Formula & Symmetry & Case & Functional & Remark & Result \\
\hline
MgNi$_2$Al & P4/mmm & - & AM05 & - & lowest ω$_{opt}$(Γ) (< 0 if imaginary) 174.6 cm-1 \\
Li$_2$CaSiSe$_4$ & I$\bar{4}$ & - & PET-MAD-S 1.6 (machine-learned potential) & - & formation enthalpy -1.3 eV atom⁻¹ \\
WMoPt2 & Pmmm & - & LAK & - & DOS within ~0.2 eV of E$_F$ 0.769 states/eV per atom; mean carrier speed at the Fermi energy 3.743 10⁵ m/s \\
MnFeF6 & R-3 & - & r2SCAN meta-GGA & not the ground state & V/N 13 Å3/atom \\
Mg$_3$Zn$_2$In & P4/mmm & - & r2SCAN meta-GGA & - & density 4.586 g/cm3; avg. NN distance r$_{NN}$ 2.889 Å; cell parameter a 3.192 Å; lattice constant c 11.32 Å; average nearest-neighbor distance at the 13-coordinate Zn site 2.987 Å \\
In2Al4P5As & P3m1 & - & B3PW91 & - & calculated minimum vertical band gap 2.692 eV \\
Al$_2$B$_3$N$_5$ & I$\bar{4}$m2 & at 2 gigapascals & DFT (PBEsol) & - & static relative permittivity 9 \\
CaZn$_2$Sn & Fm$\bar{3}$m & - & BEEF-vdW & doubtful & mean carrier speed at the Fermi energy 6.231 10⁵ m/s \\